crystal, space group, case, method, remark, result
AlB2-type tantalum diboride, -, -, r2SCAN with spin–orbit coupling, not checked against measurements; the phonons aren't converged, "ρλ along the a axis at constant λ 6.12 ×10⁻¹⁶ Ω m²; resistivity–mean free path product for transport along c, constant-λ approximation 5.62 ×10⁻¹⁶ Ω m²; directionally averaged resistivity–mean free path product, constant-λ approximation 5.95 ×10⁻¹⁶ Ω m²"
LuNiGe, #62, "r²SCAN meta-GGA geometry, axes labelled c, a, b from longest to shortest", HSE06, -, "ρλ along the a axis at constant λ 18.0 ×10⁻¹⁶ Ω m²; ρ₀λ product along b (constant mean free path approximation) 10.7 ×10⁻¹⁶ Ω m²; resistivity–mean free path product for transport along c, constant-λ approximation 24.0 ×10⁻¹⁶ Ω m²; ρ·λ (constant-MFP model, with ρ taken as 3/Tr σ) 15.8 ×10⁻¹⁶ Ω m²"
CaPtSi, #62, "r²SCAN meta-GGA geometry, axes labelled c, a, b from longest to shortest", PBEsol, -, "ρλ along the a axis at constant λ 20.9 ×10⁻¹⁶ Ω m²; ρ₀λ product along b (constant mean free path approximation) 12.3 ×10⁻¹⁶ Ω m²; resistivity–mean free path product for transport along c, constant-λ approximation 16.8 ×10⁻¹⁶ Ω m²; ρ·λ (constant-MFP model, with ρ taken as 3/Tr σ) 15.9 ×10⁻¹⁶ Ω m²"
CaPtIn₂, #63, "r²SCAN meta-GGA geometry, axes labelled b, c, a from longest to shortest", LAK, -, "ρλ along the a axis at constant λ 15.1 ×10⁻¹⁶ Ω m²; ρ₀λ product along b (constant mean free path approximation) 22.0 ×10⁻¹⁶ Ω m²; resistivity–mean free path product for transport along c, constant-λ approximation 12.1 ×10⁻¹⁶ Ω m²; ρ·λ (constant-MFP model, with ρ taken as 3/Tr σ) 15.5 ×10⁻¹⁶ Ω m²"
YPt2Si2, I4/mmm, r2SCAN structure, PBEsol, -, "ρλ along the a axis at constant λ 12.5 ×10⁻¹⁶ Ω m²; resistivity–mean free path product for transport along c, constant-λ approximation 9.09 ×10⁻¹⁶ Ω m²; ρ·λ (constant-MFP model, with ρ taken as 3/Tr σ) 11.1 ×10⁻¹⁶ Ω m²"
NbTe₄ (niobium tetratelluride), #124, at the r2SCAN equilibrium geometry, PBEsol, "without dispersion, so weakly bound layers or chains may lie too far apart", "ρλ along the a axis at constant λ 76.3 ×10⁻¹⁶ Ω m²; resistivity–mean free path product for transport along c, constant-λ approximation 22.7 ×10⁻¹⁶ Ω m²; ρ·λ (constant-MFP model, with ρ taken as 3/Tr σ) 42.6 ×10⁻¹⁶ Ω m²"
fluorite-type platinum dialuminide, #225, at the r2SCAN equilibrium geometry, LAK, -, ρ₀λ figure of merit in the constant-mean-free-path approximation 8.19 ×10⁻¹⁶ Ω m²
Pd₂In₃, #164, at the r2SCAN equilibrium geometry, LAK, -, "ρλ along the a axis at constant λ 13.4 ×10⁻¹⁶ Ω m²; resistivity–mean free path product for transport along c, constant-λ approximation 19.8 ×10⁻¹⁶ Ω m²; ρ·λ (constant-MFP model, with ρ taken as 3/Tr σ) 15.0 ×10⁻¹⁶ Ω m²"
In₂Bi, #194, at the r2SCAN equilibrium geometry, LAK, "without dispersion, so weakly bound layers or chains may lie too far apart", "ρλ along the a axis at constant λ 14.2 ×10⁻¹⁶ Ω m²; resistivity–mean free path product for transport along c, constant-λ approximation 13.4 ×10⁻¹⁶ Ω m²; ρ·λ (constant-MFP model, with ρ taken as 3/Tr σ) 14.0 ×10⁻¹⁶ Ω m²"
Pt₂In₃, #164, at the r2SCAN equilibrium geometry, LAK, -, "ρλ along the a axis at constant λ 16.2 ×10⁻¹⁶ Ω m²; resistivity–mean free path product for transport along c, constant-λ approximation 30.9 ×10⁻¹⁶ Ω m²; ρ·λ (constant-MFP model, with ρ taken as 3/Tr σ) 19.2 ×10⁻¹⁶ Ω m²"
C14 ZrOs₂, -, at the r2SCAN equilibrium geometry, r2SCAN, -, "ρλ along the a axis at constant λ 20.1 ×10⁻¹⁶ Ω m²; resistivity–mean free path product for transport along c, constant-λ approximation 11.3 ×10⁻¹⁶ Ω m²; ρ·λ (constant-MFP model, with ρ taken as 3/Tr σ) 15.9 ×10⁻¹⁶ Ω m²"
LaPd₂As₂, #139, at the r2SCAN equilibrium geometry, r2SCAN with spin–orbit coupling, -, "ρλ along the a axis at constant λ 22.1 ×10⁻¹⁶ Ω m²; resistivity–mean free path product for transport along c, constant-λ approximation 14.7 ×10⁻¹⁶ Ω m²; ρ·λ (constant-MFP model, with ρ taken as 3/Tr σ) 18.9 ×10⁻¹⁶ Ω m²"
AlB2-type lutetium diboride, -, at the r2SCAN equilibrium geometry, LAK, -, "ρλ along the a axis at constant λ 10.7 ×10⁻¹⁶ Ω m²; resistivity–mean free path product for transport along c, constant-λ approximation 12.6 ×10⁻¹⁶ Ω m²; ρ·λ (constant-MFP model, with ρ taken as 3/Tr σ) 11.3 ×10⁻¹⁶ Ω m²"
half-Heusler MgPtSb, -, -, PBEsol, not checked against measurements, ρ₀λ figure of merit in the constant-mean-free-path approximation 11.5 ×10⁻¹⁶ Ω m²
famatinite Cu3SbS4, I-42m, r2SCAN structure, r2SCAN, "it has a gap, or nearly one, in some functional, so may be no metal", "ρλ along the a axis at constant λ 120 ×10⁻¹⁶ Ω m²; resistivity–mean free path product for transport along c, constant-λ approximation 147 ×10⁻¹⁶ Ω m²; ρ·λ (constant-MFP model, with ρ taken as 3/Tr σ) 128 ×10⁻¹⁶ Ω m²"
CaAuIn, #62, "r²SCAN meta-GGA geometry, axes labelled c, a, b from longest to shortest", LAK, -, "ρλ along the a axis at constant λ 33.6 ×10⁻¹⁶ Ω m²; ρ₀λ product along b (constant mean free path approximation) 17.7 ×10⁻¹⁶ Ω m²; resistivity–mean free path product for transport along c, constant-λ approximation 20.3 ×10⁻¹⁶ Ω m²; ρ·λ (constant-MFP model, with ρ taken as 3/Tr σ) 22.1 ×10⁻¹⁶ Ω m²"
KAu₄In₂, #140, at the r2SCAN equilibrium geometry, r2SCAN, -, "ρλ along the a axis at constant λ 29.0 ×10⁻¹⁶ Ω m²; resistivity–mean free path product for transport along c, constant-λ approximation 10.4 ×10⁻¹⁶ Ω m²; ρ·λ (constant-MFP model, with ρ taken as 3/Tr σ) 18.1 ×10⁻¹⁶ Ω m²"
beta1-Cu₃Al, #225, -, r2SCAN, not checked against measurements; the phonons aren't converged; the lattice has imaginary phonons at 295 K in one or more functionals, ρ₀λ figure of merit in the constant-mean-free-path approximation 7.17 ×10⁻¹⁶ Ω m²
L10 NbIr, -, -, r2SCAN with spin–orbit coupling, not checked against measurements; the phonons aren't converged; the lattice has imaginary phonons at 295 K in one or more functionals, "ρλ along the a axis at constant λ 5.83 ×10⁻¹⁶ Ω m²; resistivity–mean free path product for transport along c, constant-λ approximation 6.48 ×10⁻¹⁶ Ω m²; directionally averaged resistivity–mean free path product, constant-λ approximation 6.03 ×10⁻¹⁶ Ω m²"
alpha-LiBi, -, -, HSE06, not checked against measurements, "ρλ along the a axis at constant λ 8.54 ×10⁻¹⁶ Ω m²; resistivity–mean free path product for transport along c, constant-λ approximation 16.9 ×10⁻¹⁶ Ω m²; directionally averaged resistivity–mean free path product, constant-λ approximation 10.2 ×10⁻¹⁶ Ω m²"
Nb₅Si₃B, #193, at the r2SCAN equilibrium geometry, r2SCAN, -, "ρλ along the a axis at constant λ 17.5 ×10⁻¹⁶ Ω m²; resistivity–mean free path product for transport along c, constant-λ approximation 14.3 ×10⁻¹⁶ Ω m²; ρ·λ (constant-MFP model, with ρ taken as 3/Tr σ) 16.3 ×10⁻¹⁶ Ω m²"
ZrW₂, #227, at the r2SCAN equilibrium geometry, r2SCAN with spin–orbit coupling, -, ρ₀λ figure of merit in the constant-mean-free-path approximation 15.5 ×10⁻¹⁶ Ω m²
CaIr3Si7, R-3c, r2SCAN structure, PBEsol, -, "ρλ along the a axis at constant λ 26.2 ×10⁻¹⁶ Ω m²; resistivity–mean free path product for transport along c, constant-λ approximation 49.2 ×10⁻¹⁶ Ω m²; ρ·λ (constant-MFP model, with ρ taken as 3/Tr σ) 31.0 ×10⁻¹⁶ Ω m²"
naldrettite (Pd₂Sb), -, "r²SCAN meta-GGA geometry, axes labelled b, c, a from longest to shortest", r2SCAN, -, "ρλ along the a axis at constant λ 25.5 ×10⁻¹⁶ Ω m²; ρ₀λ product along b (constant mean free path approximation) 28.0 ×10⁻¹⁶ Ω m²; resistivity–mean free path product for transport along c, constant-λ approximation 30.2 ×10⁻¹⁶ Ω m²; ρ·λ (constant-MFP model, with ρ taken as 3/Tr σ) 27.8 ×10⁻¹⁶ Ω m²"
Pt₃Tl₂, #194, at the r2SCAN equilibrium geometry, r2SCAN, -, "ρλ along the a axis at constant λ 74.1 ×10⁻¹⁶ Ω m²; resistivity–mean free path product for transport along c, constant-λ approximation 84.2 ×10⁻¹⁶ Ω m²; ρ·λ (constant-MFP model, with ρ taken as 3/Tr σ) 77.2 ×10⁻¹⁶ Ω m²"
LuCuSn, P63mc, r2SCAN structure, HSE06, -, "ρλ along the a axis at constant λ 47.2 ×10⁻¹⁶ Ω m²; resistivity–mean free path product for transport along c, constant-λ approximation 112 ×10⁻¹⁶ Ω m²; ρ·λ (constant-MFP model, with ρ taken as 3/Tr σ) 58.6 ×10⁻¹⁶ Ω m²"
Lu7Te, Cmcm, "r2SCAN structure, axes a < b < c", PBEsol, "a lower, magnetic state may exist", "ρλ along the a axis at constant λ 13.7 ×10⁻¹⁶ Ω m²; ρ₀λ product along b (constant mean free path approximation) 57.0 ×10⁻¹⁶ Ω m²; resistivity–mean free path product for transport along c, constant-λ approximation 55.6 ×10⁻¹⁶ Ω m²; ρ·λ (constant-MFP model, with ρ taken as 3/Tr σ) 27.6 ×10⁻¹⁶ Ω m²"
LaPt5, P6/mmm, r2SCAN structure, HSE06, -, "ρλ along the a axis at constant λ 14.5 ×10⁻¹⁶ Ω m²; resistivity–mean free path product for transport along c, constant-λ approximation 7.16 ×10⁻¹⁶ Ω m²; ρ·λ (constant-MFP model, with ρ taken as 3/Tr σ) 10.8 ×10⁻¹⁶ Ω m²"
LuAu₃, #59, "r²SCAN meta-GGA geometry, axes labelled b, c, a from longest to shortest", HSE06, -, "ρλ along the a axis at constant λ 13.0 ×10⁻¹⁶ Ω m²; ρ₀λ product along b (constant mean free path approximation) 11.9 ×10⁻¹⁶ Ω m²; resistivity–mean free path product for transport along c, constant-λ approximation 18.7 ×10⁻¹⁶ Ω m²; ρ·λ (constant-MFP model, with ρ taken as 3/Tr σ) 14.0 ×10⁻¹⁶ Ω m²"
Lu₂CoGa₈, #123, at the r2SCAN equilibrium geometry, HSE06, -, "ρλ along the a axis at constant λ 11.2 ×10⁻¹⁶ Ω m²; resistivity–mean free path product for transport along c, constant-λ approximation 27.6 ×10⁻¹⁶ Ω m²; ρ·λ (constant-MFP model, with ρ taken as 3/Tr σ) 14.0 ×10⁻¹⁶ Ω m²"
YRhSi, Pnma, "r2SCAN structure, axes b < a < c", LAK, -, "ρλ along the a axis at constant λ 29.4 ×10⁻¹⁶ Ω m²; ρ₀λ product along b (constant mean free path approximation) 15.7 ×10⁻¹⁶ Ω m²; resistivity–mean free path product for transport along c, constant-λ approximation 27.6 ×10⁻¹⁶ Ω m²; ρ·λ (constant-MFP model, with ρ taken as 3/Tr σ) 22.4 ×10⁻¹⁶ Ω m²"
TiNi₂Cu, #59, "r²SCAN meta-GGA geometry, axes labelled b, c, a from longest to shortest", r2SCAN, -, "ρλ along the a axis at constant λ 9.03 ×10⁻¹⁶ Ω m²; ρ₀λ product along b (constant mean free path approximation) 10.1 ×10⁻¹⁶ Ω m²; resistivity–mean free path product for transport along c, constant-λ approximation 22.1 ×10⁻¹⁶ Ω m²; ρ·λ (constant-MFP model, with ρ taken as 3/Tr σ) 11.7 ×10⁻¹⁶ Ω m²"